First-principles data

HSE predicts that Rb3InNp3S8 (space group R-3m) has a computed energy band gap of 0.39 eV.
GW (G₀W₀@r2SCAN) predicts that NbVF6 (space group P-1) has a computed energy band gap of 0.95 eV.
GW (G₀W₀@r2SCAN) gives AgCu2PS4 (space group Pmn21) a computed energy band gap of 2.40 eV.
GW (G₀W₀@r2SCAN) gives 2-MnP4 (space group P-1) a computed energy band gap of 0.78 eV. In experiments on MnP4 (monoclinic 8-layer (8L), C2/c), the band gap is 0.28 eV (single crystal, thermal gap, twice the resistivity activation energy, resistivity vs temperature).
GW (G₀W₀@r2SCAN) predicts that NbV2O6 (space group P1) has a computed energy band gap of 1.13 eV.
HSE gives NiCrSe2 (space group P21/c) a computed energy band gap of 0.71 eV.
HSE gives CeClF2 (space group Cmcm) a computed energy band gap of 4.73 eV.
HSE predicts that Na4Ce3MnSe8 (space group R-3m) has a computed energy band gap of 0.98 eV.